{"compound": "α-Al2O3", "space_group": "R-3c, No. 167", "system": "C incorporated on the O sublattice, charge -1, spin 1/2, about C2 symmetry, nucleus: Al with 5 O at 1.87 to 2.10 Å and 1 C at 1.96 Å, 1.96 Å from the atom with the most spin, mean of 2 alike", "method": "HSE06", "remark": "the isotropic part lacks core polarization", "isotropic component of the aluminum-27 hyperfine interaction [MHz]": 58.1, "²⁷Al anisotropic hyperfine constant b (A∥ = a + 2b) [MHz]": 6.45}
{"compound": "wurtzite AlN", "system": "complex formed by a H interstitial and the N vacancy, charge -1, spin 1/2, about C1 symmetry, nucleus: Al with 1 H at 1.65 Å and 3 N at 1.94 to 1.96 Å, 3.08 Å from the atom with the most spin, mean of 2 alike", "method": "HSE06", "remark": "the isotropic part lacks core polarization", "isotropic component of the aluminum-27 hyperfine interaction [MHz]": 97.1, "²⁷Al anisotropic hyperfine constant b (A∥ = a + 2b) [MHz]": 9.65}